Calculated properties

LuAuS2 (R-3m, no. 166) | DFT (PBE) | atomic volume: 26 Å^3/atom
UNiSi (Pnma, no. 62) | r2SCAN meta-GGA | magnetization M: 0.0 Bohr magnetons per atom
V3O7 (P63/m) | r2SCAN meta-GGA | atomic volume: 15 Å^3/atom
Mo2SiB2 (Cmcm) | r2SCAN meta-GGA | density: 7.04 g cm⁻³ | E_coh: 5.94 eV/atom | Fermi-level density of states: 0.36 per eV per atom
Ca2MnNbO6 (P21/c, no. 14) | DFT (PBE) | magnetization M: 0.0 Bohr magnetons per atom
TbSI (Pca21, no. 29) | DFT (PBE) | density: 6.07 g cm⁻³ | energy relative to competing phases: 80 meV/atom [expt.: TbSI (hexagonal): density = 5.11 g/cm³ (X-ray density)]
TlAuS2 (P4bm, no. 100) | r2SCAN+rVV10 | density: 7.96 g cm⁻³ | E_coh: 3.31 eV/atom | Fermi-level density of states: 0.035 per eV per atom
KTlFe2O4 (R-3, no. 148) | r2SCAN+U | atomic volume: 16 Å^3/atom
CsAcTe2 (R-3m, no. 166) | DFT (PBE) | density: 5.44 g cm⁻³ | E_coh: 3.82 eV/atom
RuOF2 (C2221, no. 20) | r2SCAN meta-GGA | maximum magnetic moment on an individual atom: 0.69 μ_B | magnetization: 0.00 T | absolute spin polarisation at the Fermi level: 0.0 % | FM stabilisation energy against the most favourable competing order: -16.8 meV per magnetic atom
LuBiF6 (Pmn21) | DD-r2SCANH with spin-orbit coupling | difference between the lowest direct and fundamental band gaps (E_dir − Eg) in DD-r2SCANH: 0.25 eV
Na2RuO4 (P-62m, no. 189) | r2SCAN meta-GGA | density: 3.89 g cm⁻³ | E_coh: 4.20 eV/atom
Nb2SiTe4 (Pbam, no. 55) | DFT (PBE) | atomic volume: 32 Å^3/atom
TiNiCuIn (F-43m, no. 216) | r2SCAN meta-GGA | density: 8.23 g cm⁻³ | E_coh: 4.19 eV/atom | Fermi-level density of states: 0.46 per eV per atom
TcRhGeAs (Pmc21) | DFT (PBEsol) | atomic volume: 15 Å^3/atom
Tl2Ag3InTe4 (Pmn21, no. 31) | r2SCAN+rVV10 | bulk modulus B: 35 GPa